{"formula": "Ba2Pt6InAl", "sg": "#166", "xc": "DFT-r2SCAN", "main component Vzz of the EFG tensor at Ba [×10²¹ V/m²]": -6.37, "quadrupole asymmetry parameter for barium": 0.00, "Ba quadrupolar coupling constant CQ (absolute value) [MHz]": 36.3, "highest Ba NQR frequency [MHz]": 18.2, "main component Vzz of the EFG tensor at In [×10²¹ V/m²]": -22.9, "quadrupole asymmetry parameter for indium": 0.00}
{"formula": "Sr2ZrWO6", "sg": "P-1", "xc": "r²SCAN+U", "main component Vzz of the EFG tensor at Sr [×10²¹ V/m²]": -4.11, "quadrupole asymmetry parameter for strontium": 0.23, "Sr quadrupolar coupling constant CQ (absolute value) [MHz]": 30.3, "highest Sr NQR frequency [MHz]": 5.04, "main component Vzz of the EFG tensor at Zr [×10²¹ V/m²]": -2.42, "quadrupole asymmetry parameter for zirconium": 0.03}
{"formula": "Fe2TiSn", "sg": "#123", "xc": "DFT-r2SCAN", "main component Vzz of the EFG tensor at Fe [×10²¹ V/m²]": -3.79, "quadrupole asymmetry parameter for iron": 0.36, "main component Vzz of the EFG tensor at Ti [×10²¹ V/m²]": -2.15, "quadrupole asymmetry parameter for titanium": 0.00, "Ti quadrupolar coupling constant CQ (absolute value) [MHz]": 12.8, "highest Ti NQR frequency [MHz]": 2.75}
{"formula": "Ca2MnZrO6", "sg": "#14", "xc": "r²SCAN+U", "main component Vzz of the EFG tensor at Ca [×10²¹ V/m²]": -2.19, "quadrupole asymmetry parameter for calcium": 0.26, "Ca quadrupolar coupling constant CQ (absolute value) [MHz]": 2.16, "highest Ca NQR frequency [MHz]": 0.460, "main component Vzz of the EFG tensor at Mn [×10²¹ V/m²]": 0.31, "quadrupole asymmetry parameter for manganese": 0.96}
{"formula": "Ag2ZnAl", "sg": "#123", "xc": "DFT-r2SCAN", "main component Vzz of the EFG tensor at Al [×10²¹ V/m²]": 0.18, "quadrupole asymmetry parameter for aluminum": 0.00, "Al quadrupolar coupling constant CQ (absolute value) [MHz]": 0.646, "highest Al NQR frequency [MHz]": 0.194}
{"formula": "brushite (CaHPO4·2H2O)", "xc": "r²SCAN+rVV10", "main component Vzz of the EFG tensor at Ca [×10²¹ V/m²]": -1.56, "quadrupole asymmetry parameter for calcium": 0.87, "Ca quadrupolar coupling constant CQ (absolute value) [MHz]": 1.54, "highest Ca NQR frequency [MHz]": 0.303, "main component Vzz of the EFG tensor at P [×10²¹ V/m²]": 4.32, "quadrupole asymmetry parameter for phosphorus": 0.44}
{"formula": "Mn2NiN", "sg": "#194", "xc": "DFT-r2SCAN", "main component Vzz of the EFG tensor at Mn [×10²¹ V/m²]": -1.89, "quadrupole asymmetry parameter for manganese": 0.23, "Mn quadrupolar coupling constant CQ (absolute value) [MHz]": 15.1, "highest Mn NQR frequency [MHz]": 4.48, "main component Vzz of the EFG tensor at Ni [×10²¹ V/m²]": -3.04, "quadrupole asymmetry parameter for nickel": 0.94}
{"formula": "Mg2RhGa6", "sg": "#164", "xc": "DFT-r2SCAN", "main component Vzz of the EFG tensor at Ga [×10²¹ V/m²]": -4.90, "quadrupole asymmetry parameter for gallium": 0.57, "Ga quadrupolar coupling constant CQ (absolute value) [MHz]": 20.3, "highest Ga NQR frequency [MHz]": 10.7}
{"formula": "Ca3RhIn2", "sg": "C2/c", "xc": "DFT-r2SCAN", "main component Vzz of the EFG tensor at Rh [×10²¹ V/m²]": 11.9, "quadrupole asymmetry parameter for rhodium": 0.74, "main component Vzz of the EFG tensor at In [×10²¹ V/m²]": 14.2, "quadrupole asymmetry parameter for indium": 0.16, "In quadrupolar coupling constant CQ (absolute value) [MHz]": 265, "highest In NQR frequency [MHz]": 44.0}
{"formula": "KCaTaS4", "sg": "#11", "xc": "r²SCAN+rVV10", "main component Vzz of the EFG tensor at K [×10²¹ V/m²]": -0.86, "quadrupole asymmetry parameter for potassium": 0.06, "K quadrupolar coupling constant CQ (absolute value) [MHz]": 1.26, "highest K NQR frequency [MHz]": 0.628, "main component Vzz of the EFG tensor at Ca [×10²¹ V/m²]": 1.98, "quadrupole asymmetry parameter for calcium": 0.44}
{"formula": "LuPtSn", "sg": "P-62m", "xc": "DFT-r2SCAN", "main component Vzz of the EFG tensor at Lu [×10²¹ V/m²]": -8.88, "quadrupole asymmetry parameter for lutetium": 0.96, "Lu quadrupolar coupling constant CQ (absolute value) [MHz]": 750, "highest Lu NQR frequency [MHz]": 145, "main component Vzz of the EFG tensor at Sn [×10²¹ V/m²]": 7.53, "quadrupole asymmetry parameter for tin": 0.75}
{"formula": "K2Cu2NpSe4", "sg": "#12", "xc": "r²SCAN+rVV10", "main component Vzz of the EFG tensor at K [×10²¹ V/m²]": -0.83, "quadrupole asymmetry parameter for potassium": 0.16, "K quadrupolar coupling constant CQ (absolute value) [MHz]": 1.21, "highest K NQR frequency [MHz]": 0.609, "main component Vzz of the EFG tensor at Cu [×10²¹ V/m²]": -1.43, "quadrupole asymmetry parameter for copper": 0.88}